crystal & symmetry & method & remark & E$_{form}$ [eV per atom] & lab value \\
\hline
cubic IrWTa$_2$ & #225 & hybrid DFT (HSE06) & - & -0.4 & - \\
orthorhombic AlMoTi$_2$ & #40 & hybrid DFT (HSE06) & - & -0.2 & - \\
tetragonal CoLaBN & #129 & hybrid DFT (HSE06) & - & -0.8 & - \\
trigonal Cu$_2$SrF$_6$ & #162 & DFT (PBEsol) & - & -2.3 & - \\
tetragonal GaTa$_8$ & #139 & hybrid DFT (HSE06) & - & -0.1 & - \\
rhombohedral Al$_2$ScYN$_4$ & #160 & SevenNet-0 (machine-learned potential) & - & -1.4 & - \\
tetragonal InPtRhHf & #119 & DFT (r2SCAN) & - & -0.9 & - \\
orthorhombic Sn$_2$Pb$_2$Se$_2$STe & #47 & MACE-MPA-0 (machine-learned potential) & - & -0.4 & - \\
cubic ordered HgTe$_{0.75}$Se$_{0.25}$ & #215 & PBEsol+D3(BJ) & - & -0.1 & - \\
tetragonal Mo$_5$V$_3$ & #123 & hybrid DFT (HSE06) & - & -0.1 & - \\
hexagonal Sc$_2$C & #194 & DFT-LDA & - & -0.4 & - \\
WRhPt & Imm2 & MS-PBEl & - & -0.3 & - \\
rhombohedral Ga$_2$AuLa & #166 & MS-PBEl & - & -0.7 & - \\
tetragonal AuTiZr & #107 & DFT (r2SCAN) & - & -0.4 & - \\
tetragonal NiTi$_3$ & #123 & MACE-MPA-0 (machine-learned potential) & - & -0.2 & - \\
KNa2Au3C6 & C2/m & WC & doubtful: it includes the strain energy of another functional's geometry & 0.3 & - \\
hexagonal PdZrGe & #189 & AM05 & - & -0.9 & - \\
tetragonal CoIrTiGe & #119 & PET-OMat-S (machine-learned potential) & - & -0.6 & - \\
Ti2Ag5Au & Cmmm & DFT (r2SCAN) & - & 0.0 & - \\
TaNbSi3C5 & P3m1 & mBEEF & - & 0.0 & - \\
Cd4STe3 & Amm2 & DFT-LDA & doubtful: it includes the strain energy of another functional's geometry & -0.3 & - \\
tetragonal Co$_3$Ru$_3$MoTi & #99 & DFT (r2SCAN) & - & 0.0 & - \\
Zn2Ga3AlO8 & R-3m & PBEsol+D3(BJ) & doubtful: it includes the strain energy of another functional's geometry & -2.1 & - \\
In2CuAg & Pm & hybrid DFT (HSE06) & - & 0.0 & - \\
orthorhombic ordered Si$_{0.5}$Ge$_{0.5}$ & #51 & hybrid DFT (HSE06) & doubtful: it includes the strain energy of another functional's geometry & 0.0 & - \\
orthorhombic RbCN & #59 & vdW-DF-cx & - & -0.4 & RbCN (Fm-3m): formation enthalpy -117 kJ/mol (298.15 K) \\
monoclinic SnBa$_4$SiSe$_8$ & #6 & MACE-MPA-0 (machine-learned potential) & - & -1.4 & - \\
Pb3Sn2Se5 & R-3m & MS-B86bl & doubtful: it includes the strain energy of another functional's geometry & -0.4 & - \\
trigonal WSnSe$_2$Te$_2$ & #156 & r2SCAN+rVV10 & - & -0.1 & - \\
rhombohedral AuSr$_2$As & #160 & DFT (r2SCAN) & - & -1.0 & - \\
tetragonal AlZn$_2$Rh$_4$Ti & #123 & DFT (PBEsol) & - & -0.8 & - \\
tetragonal Ga$_3$P$_2$As & #119 & DFT-LDA & - & -0.4 & - \\